## Ag1 In2 Li2 in R3m, no. 160, neutral missing Li atom (8-fold site), 35-atom supercell, referenced to the pure elements
r2SCAN meta-GGA results
formation enthalpy: 0.59 eV

## Sb2 Sn1 Te4, neutral missing Sn atom in a sheet, 28-atom supercell
GGA-PBE results
vertical distance between the top and bottom atoms: 10.97 Å
average outward relaxation of the first-neighbor shell around the defect: -0.119 Å
maximum atomic displacement in the host lattice: 0.380 Å

## ordered Sn0.5Ge0.25Si0.25O2 in C2/m, no. 12, neutral Ge-on-Sn antisite, 36-atom supercell, referenced to the pure elements
rSCAN results
remark: doubtful: it includes the strain energy of another functional's geometry
formation enthalpy: 0.26 eV

## KNaSe in F-43m, (110) surface, 5.2 Å film
PBE+D3(BJ) results
remark: doubtful: it includes the strain energy of another functional's geometry
surface energy per unit area: 0.34 J m⁻²